DFT results

HfW4O12 (P-1) by r2SCAN+U => energy above competing phases 106 meV/atom
Fe2Re4O16(S2)·12H2O (P-1) by r2SCAN+rVV10 => formation energy -1.2 eV per atom
(101) paramontroseite VO2 surface (Pnma) by r2SCAN => surface energy 0.5 J/m²
Mn2Ni3Ga (P6_3/mmc) by r2SCAN => net magnetic moment 0.0 μB per atom
BiMoS3 (Amm2) by r2SCAN+rVV10 => net magnetic moment 0.0 μB per atom
Mg3TeS2 (Cmc21) by r2SCAN+rVV10 => shear modulus 17 GPa, Young's modulus 47 GPa
TiFeBe4 (P6_3mc) by r2SCAN => shear modulus 149 GPa, Young's modulus 323 GPa
Th2Mn3Ni7 (P-62m) by r2SCAN => formation energy -0.3 eV per atom
HfIr12In3B2 (P-4m2) by r2SCAN => formation energy -0.4 eV per atom
Mo3Ge2 (Cmme) by r2SCAN => density 9.50 g/cm³, energy above competing phases 101 meV/atom, cohesive energy 4.98 eV/atom, states at Fermi level 0.59 per eV per atom
NaLiS (Pnma) by AFQMC on cohesion (with the RPA's size correction) => cohesive energy by AFQMC 3.35 eV per atom, share of the cohesive energy that comes from correlation 32 %
(011) CsBa3PbBi surface (Pmc2_1) by r2SCAN+rVV10 (remark: may be polar) => surface energy 0.5 J/m²
MgMnNi2 (Fm-3m) by r2SCAN => shear modulus 78 GPa, Young's modulus 194 GPa
Ba6AuScHf2Ge2O18 (I4/mmm) by r2SCAN => bulk modulus 167 GPa
(001) Cs2FeVSe4 surface (P4_222) by r2SCAN+rVV10 => ionization potential 1.9 eV
Mg13Rh(CN2)14 (P-3m1), double counting: fixed, bands: pbesol, kelvin: 600 by PBEsol+DMFT at 600 K with a fixed double counting, paramagnetic => paramagnet's gap by DMFT 0.0 eV, mass enhancement by DMFT 1.82, electronic heat capacity coefficient γ by DMFT, per formula unit 36.3 mJ/(mol K²), paramagnet's largest lasting local moment along one axis by DMFT 0.56 μB, largest instantaneous local moment along one axis by DMFT 1.21 μB
VCr2Cu (P4/nmm) by r2SCAN => volume 13 Å³ per atom
MoSi2O6 (C2/m) by r2SCAN+rVV10 => largest atomic moment 0.45 μB, magnetisation 0.00 T, lead of parallel spins over the best other order -3 meV per magnetic atom
Fe3CoB3 (C2/m) by r2SCAN => formation energy -0.2 eV per atom
Sr3Sc3Sb4 (C2/m) by r2SCAN (remark: the magnetic order is undecided) => largest atomic moment 0.64 μB, magnetisation 0.11 T, size of the spin polarisation at Fermi level 63 %, lead of parallel spins over the best other order 0.0 meV per magnetic atom
CoPd3 (P-6m2), double counting: fixed, bands: pbesol, kelvin: 600 by PBEsol+DMFT at 600 K with a fixed double counting, paramagnetic => paramagnet's gap by DMFT 0.0 eV, paramagnet's largest lasting local moment along one axis by DMFT 1.87 μB, largest instantaneous local moment along one axis by DMFT 2.07 μB
Ag5TiS4 (P-1) by r2SCAN+rVV10 => density 6.17 g/cm³, energy above competing phases 92 meV/atom, cohesive energy 3.73 eV/atom, states at Fermi level 0.14 per eV per atom
MnAlBO5 (P2_1/c) by r2SCAN+U => density 4.16 g/cm³, energy above competing phases 8 meV/atom
(10-10) dhcp FeH surface (P6_3/mmc) by r2SCAN => surface energy 1.5 J/m²